Simulation summary

HfSiO₄ (I4₁/amd), P_{Si}–V_{Hf}, charge 0, spin 1/2, about C1 symmetry, nucleus: Hf with 8 O at 2.10 to 2.27 Å, 4.55 Å from the atom with the most spin by PBEsol on HSE06 geometries (remark: this charge is never the stable one) => net spin on the atom (in its Voronoi cell) -0.001 electrons
Cu₂O(111) (clean surface), surface O atom (bonded to 3 Cu, and to Si of the adsorbate; 0.1 Å above the adsorbate-free surface's top heavy atom) beside reacted SiCl4 (split into Cl3Si (on Cu and O) and Cl (on Cu)), surface coverage 0.81 nm⁻² by r²SCAN ΔSCF on r²SCAN+rVV10 geometries (remark: its lab check passed, but had no case like this; another termination may be more stable; the surface is metastable, as it has a lower form; includes a rearrangement of the slab; other products may be lower) => core-level O 1s binding energy (from the vacuum level of the adsorbate-free surface, calibrated to one measured line) 537.32 eV, core-level O 1s binding-energy shift (relative to the substrate's own line) 1.58 eV, initial-state part of the O 1s shift (relative to the substrate's own line) 0.73 eV, final-state (screening) part of the O 1s shift (relative to the substrate's own line) 0.85 eV